First-principles data

| Formula | Case | Functional | Remark | Core-level In 3d5/2 binding energy (from the vacuum level of the adsorbate-free surface, calibrated to one measured line) [eV] |
|---|---|---|---|---|
| clean surface of InGaZnO₄ in the amorphous phase | surface In atom (bonded to 3 O, and to C of the adsorbate; 0.5 Å below the adsorbate-free surface's top heavy atom) beside reacted ZnEt2 (split into C2H5Zn (on O) and C2H5 (on In)), adsorbed at a surface density of 0.86 × 10¹⁴ per cm² | HSE06 ΔSCF on r2SCAN+rVV10 geometries | its lab check passed, but had no case like this; one small patch, and a learned potential made the glass; its calibration, in a metal, may not carry over; other products may be lower | 450.24 |